Calculated properties

When a slab model of the orthorhombic Pca21 HfO₂ (111) surface (free-standing, 2 cation layers) (c as the polar axis, 4 O removed from each side per 45 Å² cell, 2 F added for every O removed) is calculated with LDA on r²SCAN+rVV10 geometries (remark: not checked against measurements; includes the effect of the field from its faces' net charge; it may have no barrier to the lower form; only metastable), the slab excess energy over the bulk crystal and isolated HF and H₂O at 0 K, divided by the combined area of both faces is -0.847 J m-2, the formation energy relative to bulk monoclinic P21/c and gas-phase HF and H₂O at 0 K is -545.1 meV per cation and the energy of the exchange reaction between the bare film and HF, evolving H₂O, per O replaced by 2 F (negative if exothermic) is -1.663 eV.